Calculations on interstitial S in Ba5Se4S in Immm with DD-RSH-CAM yield a (+2/0) CTL above the VBM of 0.47 eV, a (+2/0) CTL below the CBM of 3.02 eV, a (0/−2) CTL above the VBM of 3.02 eV and a (0/−2) CTL below the CBM of 0.47 eV.

With r2SCAN with HSE06 band edges, we obtain for an O vacancy in rhombohedral BaAl<sub>2</sub>O(BO<sub>3</sub>)<sub>2</sub> in R32, rhombohedral (site 18f at 0.03 0.57 0.93) a (+2/0) CTL above the VBM of 2.61 eV, a (+2/0) CTL below the CBM of 3.78 eV, an acceptor ionization energy (0/−1) of 6.06 eV and a (0/−1) CTL below the CBM of 0.33 eV.